Compound & System & Functional & Remark & Result \\
\hline
aqueous cleavage of the Ge-O bond of GeH(GeH3)2-OH (a cluster model of germanium) by HF with H3O⁺ & with 3 extra water molecules treated explicitly, 1 mol L⁻¹ preassembled etchant, via an associative pathway & B3LYP-D4/C-PCM & this method missed its lab check; rough, as its top isn't a saddle & Gibbs energy rise at 25 °C (between the two points that set ωB97M-V's barrier) 14.0 kJ/mol \\
amorphous Ga-Zn oxide (Ga:Zn = 5:1) & O atom (bonded to 2 Ga and 1 Zn at 1.84 to 2.03 Å) (the higher in coupling of 2 such), defect-free, quenched sample 2 & r²SCAN & such values missed their lab check; a learned potential made the glass; the sign means little, as η is near 1 & quadrupole coupling C_Q of ¹⁷O 2.32 MHz; field-gradient asymmetry η 0.90 \\
an O vacancy with added N near the interface of amorphous SiO2 on amorphous InGaZnO4 (model 2) & 2.3 Å into the amorphous InGaZnO4 from interface 1 & TASK & one site in one model; a metastable level in HSE06; includes a wider rearrangement of the stack; the same calculation in HSE06 missed its lab check & transition level above valence band of amorphous InGaZnO4 (+1/0) 1.27 eV \\
W substituting for one Ta atom in the first layer of the Ta(110) surface & - & r2SCAN+rVV10 on rescaled rev-vdW-DF2 geometries & the same calculation in rev-vdW-DF2 missed its lab check on pure metals & substitution energy (W taken from solid W, Ta returned to solid Ta) 0.22 eV; segregation energy (from the like site 4.6 Å deep, negative if this site is favored) 0.43 eV \\